r2SCAN+rVV10 predicts that Cs2 Ho2 Pu1 Se6 (C2/m, No. 12) has a magnitude of the Pu spin magnetic moment with spin-orbit coupling, excluding 4f moments of 3.93 μB.